Computed values

Task: estimate the ωB97X-D3(BJ) result for gaseous ScH(vinyl)2 (name: hydridodivinylscandium).
Answer: Sc–H distance (center to ligand) 1.840 angstrom, Sc–C distance (center to ligand) 2.132 angstrom, C–Sc–C interatomic angle 122 deg and θ_C-Sc-H 119 deg

Q: What does ωB97X-D3(BJ) give for gaseous ScH2(OH)⁻ (doublet, anion of: dihydrido(hydroxo)scandium)?
A: The Sc–H distance (center to ligand) is 1.923 angstrom, the internuclear separation R(Sc–O) is 1.928 angstrom, the H–Sc–H interatomic angle is 114 deg and the θ_H-Sc-O is 114 deg.

Task: estimate the ωB97X-D3(BJ) result for gaseous ScHCl2⁺ (doublet, rearranged, cation of: dichlorohydridoscandium).
Answer: internuclear separation R(Sc–H) 2.950 angstrom and d_min(Sc–Cl) 2.241 angstrom